[PET-OMAD-S (machine-learned potential)] NbCo2Al3 (space group P4/mmm), Cd substituting for Al (8-fold site), 1 in 12: substitution energy = 2.3 eV
[DFT (LDA)] In8P3As2Sb3 (space group Cm, #8), C incorporated on the P sublattice (C_P) (site 1 of 3), 1/9 substitution: theoretical gap between filled and empty levels = 0.000 eV
[SOGGA] Sc2CoGa (110) (space group Fm-3m, #225), 4.5 Å thick (remark: not the ground state; doubtful: it includes the strain energy of another functional's geometry): surface energy = 1.4 J/m2
[r²SCAN+SOC] Ta2RuCo5 (space group Cmmm, #65), Nb incorporated on the Ta sublattice (Nb_Ta), 1/8 substitution: density of states within about 0.4 eV of the Fermi level = 0.927 states/eV per atom
[HISS] BaCaSn2O6 (space group Pmn21, #31), neutral O vacancy (V_O) (site 2 of 4), 40-atom host supercell (remark: doubtful): theoretical widest gap near the Fermi level = 2.257 eV
[DFT-HSE06] ScAlNb2O8 (space group Cm, #8), neutral Nb vacancy (V_Nb) (5-fold site), 36-atom host supercell (remark: doubtful): theoretical widest gap near the Fermi level = 2.205 eV
[DFT-PBEsol] RhNbO4 (space group P2/c, #13) (remark: without LO-TO splitting): top optical phonon = 752 cm-1
[MS-B86bl] PdNi4Cu4 (100) (space group I4/mmm, #139), 7.6 Å thick: work function = 4.3 eV
[DFT (LDA)] W3TaMo2Al2 (space group Pmm2): density of states within about 0.4 eV of the Fermi level = 0.360 states/eV per atom
[DFT (LDA)] MnPt2Cu6 (100) (space group C2/m, #12), 15.8 Å thick (remark: not the ground state): density of states within about 0.2 eV of the Fermi level = 0.426 states/eV per atom, spin polarisation near the Fermi level = -9.07 %, largest spin moment on one atom = 3.495 μB
[DFT-r2SCAN] In3Al3P5Sb (space group Pm), Ru substituting for In (next to 4 P), 1 in 6: substitution energy = 1.8 eV
[r²SCAN+D3(BJ)] TiSn2S6 (space group P-31m, #162): volume = 22 Å³/atom